First-principles data

DFT-PBE run on GaInSeTe, isolated sheet finished: unit-cell edge length a = 4.101 Å, thickness excluding van der Waals radii = 5.195 Å
PET-OMAD-S (machine-learned potential) run on Ga2In2AlP5 (I-4m2, no. 119) finished: volume = 22 Å^3/atom
DFT (LDA) run on PbSe (Cmcm), sheet, 2 layers finished: electron affinity χ = 3.8 eV; vs expt.: PbSe (Fm-3m): electron affinity = 4.2 eV
DFT (LDA) run on BN (F-43m) finished: K0 = 394 GPa; vs expt.: bulk modulus = 400 GPa (zinc blende, 300 K, adiabatic, derived from elastic constants)
DFT (LDA) run on ScBS2O (Cc, no. 9) finished: volume = 14 Å^3/atom
DFT (LDA) run on TaSiAs (P4/nmm, no. 129), neutral silicon vacancy, 24-atom simulation cell, with respect to the elemental phases (remark: doubtful: it includes the strain energy of another functional's geometry) finished: ΔEf = 2.5 eV
r2SCAN+rVV10 run on Zn3MgTe4 (Pmm2, no. 25), antimony substitutional on zinc (site 2 of 2), 1/12 substitution finished: cell spin magnetic moment = 1 μ_B, highest spin moment of any atom = 0.284 μ_B
HSE03 run on Y2Sc6AlInN10 (Pm) (remark: doubtful: it includes the strain energy of another functional's geometry) finished: mixing enthalpy with respect to R3m YSc3InN5 and R3m YSc3AlN5 = 10.59 meV/atom
DFT-PBE run on Zn3MgO4 (P3m1, no. 156) finished: volume = 12 Å^3/atom
AM05 run on Rh3Te4 (C2/m, no. 12), (001) facet, 11.8 Å thick layer finished: average DOS within approximately ±0.2 eV of the Fermi level = 0.731 states/eV per atom
rev-vdW-DF2 run on CuSn5O6 (P4mm), N substituting for O (site 1 of 3), 8.33% N finished: average DOS within approximately ±0.4 eV of the Fermi level = 0.192 states/eV per atom
r2SCAN+rVV10 run on 2H-WSSe (P6_3mc, no. 186), isolated sheet, layer count 1 (remark: doubtful: it includes the strain energy of another functional's geometry) finished: enthalpy of formation = -0.7 eV per atom
DFT-PBEsol run on InMo3Se3 (P6_3/m, no. 176), (0001) facet, 9.0 Å thick layer finished: E_vac − EF = 4.5 eV
DFT-HSE06 run on Cd3MgO4 (Cm, no. 8), (010) facet, 8.9 Å thick layer finished: calculated bandgap = 2.2 eV
DFT-PBE run on Sb2Te3, neutral tellurium-on-antimony antisite in a sheet, 35-site supercell finished: E_vac − EF = 4.2 eV
PBE+D3(BJ) run on 1T-VTe2, isolated sheet, 2-layer finished: cleavage energy Ecl = 0.7 J/m²
DFT-PBE run on Cu2Co (Fm-3m, no. 225) finished: spin polarisation of the electronic states near the Fermi level = -76.19 %, highest spin moment of any atom = 1.612 μ_B
DFT-r2SCAN run on Ga3InAs2Sb2 (Fmm2, no. 42) finished: Voigt–Reuss–Hill shear modulus = 34.59 GPa, VRH Young's modulus = 86.38 GPa, highest phonon frequency at q = 0 for the cell used in the calculation = 240.5 cm-1, mixing enthalpy with respect to P-4m2 In2AsSb and P-4m2 Ga2AsSb = 10.56 meV/atom, Poisson's ratio (Voigt–Reuss–Hill average) = 0.248, empirically estimated Vickers hardness = 5.223 GPa
LAK run on Ni3CoSi8 (Pmmm, no. 47), neutral native cobalt interstitial, 24-atom simulation cell, with respect to the elemental phases (remark: doubtful: it includes the strain energy of another functional's geometry) finished: ΔEf = 0.7 eV
rev-vdW-DF2 run on InGaSSe (P63mc), sheet, 2 layers (remark: doubtful) finished: VBM depth below vacuum = 5.5 eV
r2SCAN+D3(BJ) run on ZnHg4Se5 (R3m, no. 160), (11-20) facet, 8.5 Å thick layer finished: electron affinity χ = 4.6 eV
MACE-MPA-0 (machine-learned potential) run on Si5C2Ge3 (I-4m2) (remark: doubtful: it relaxed to a cell whose proportions differ from the given one's by over 8%) finished: enthalpy of formation = 0.2 eV per atom
DFT-PBE run on MoW2Si6 (C2/m, no. 12), (100) facet, 11.8 Å thick layer finished: average DOS within approximately ±0.2 eV of the Fermi level = 0.352 states/eV per atom
HSE06@PBE run on Ge2BiSb3Te8 (Pm, no. 6) (remark: doubtful: the step to a band edge, which was taken from another method's bands, may not hold here) finished: calculated bandgap = 0.4 eV
HSE06@PBE run on Al2GeSiO7 (Cm, no. 8), (010) facet, 7.9 Å thick layer finished: calculated minimum direct band gap = 4.812 eV
DFT-PBEsol run on CdBaPF (P4/nmm, no. 129), (100) facet, 13.1 Å thick layer finished: electron affinity χ = 2.5 eV
DFT-PBE run on MoTi (Cmmm, no. 65), (100) facet, 9.5 Å thick layer finished: average DOS within approximately ±0.2 eV of the Fermi level = 1.343 states/eV per atom
SevenNet-l3i5 (machine-learned potential) run on MnCoN2 (R3m, no. 160), (11-20) facet, 7.4 Å thick layer finished: surface energy σ = 1.1 J/m²
DFT-r2SCAN run on AlGa5Sb3P3 (Cm, no. 8) finished: conduction-band effective mass = 0.10 m_0
DFT (LDA) run on CdZnCl2Br2 (Cm), sheet, 2 layers finished: electron affinity χ = 4.1 eV
PET-OMat-S+D3(BJ) (machine-learned potential) run on Sb4SSeTe4 (Pm, no. 6), isolated sheet, 2-layer finished: cleavage energy Ecl = 0.4 J/m²
DFT (LDA) run on ScY3O6 (P3m1, no. 156), chlorine substitutional on oxygen (next to 4 Y), 1/18 substitution finished: cell spin magnetic moment = 0.998 μ_B, highest spin moment of any atom = 0.199 μ_B